Calculations on ZrHfCl<sub>4</sub>F<sub>4</sub> [P2] with SevenNet-l3i5+D3(BJ) (machine-learned potential) (remark: without LO-TO splitting) yield a maximum zone-center phonon frequency (no LO-TO splitting) of 644 cm-1.
Calculations on hafnium titanate (HfTiO<sub>4</sub>) [Pc] (uniaxial [001] strain of -0.75%) with HSE06 yield a calculated E<sub>g</sub> of 4.86 eV. As measured, HfTiO4 (orthorhombic, Pbcn) has an optical gap of 3.42 eV (nanostructure, nanocrystalline sputtered film, allowed indirect transition, optical transmission).
With rigid-ion Morse (force field), we obtain for SnGeSi<sub>4</sub>O<sub>12</sub> [C2] an atomic volume of 14.3 Å^3/atom.
With PET-OMat-S (machine-learned potential), we obtain for Ga<sub>2</sub>InAs<sub>2</sub>Sb [I-4m2] an elastic constant C<sub>44</sub> of 37.58 GPa, a Poisson's ratio ν<sub>H</sub> in the Hill approximation of 0.256, an empirical Vickers hardness estimate of 4.355 GPa, a longitudinal sound velocity v<sub>l</sub> (polycrystalline) of 4.097 km/s, an aggregate shear-wave velocity V<sub>S</sub> of 2.347 km/s and a Debye temperature from elastic constants of 256.3 K.
Calculations on Nb<sub>2</sub>SSe<sub>3</sub> [P-3m1] with GFN1-xTB (tight binding) yield a lowest zone-centre optic mode frequency (negative when imaginary) of -35.33 cm-1.
With PBE, we obtain for a two-dimensional crystal of Pb<sub>2</sub>SSe a calculated E<sub>g</sub> of 1.35 eV.
With PBEsol, we obtain for Ga<sub>3</sub>YN<sub>4</sub> [P3m1] a lowest zone-centre optic mode frequency (negative when imaginary) of 53.60 cm-1.
Calculations on RbPb2I5 [I4/mcm] with PBE+D3(BJ) yield a lowest zone-centre optic mode frequency (negative when imaginary) of 24.51 cm-1.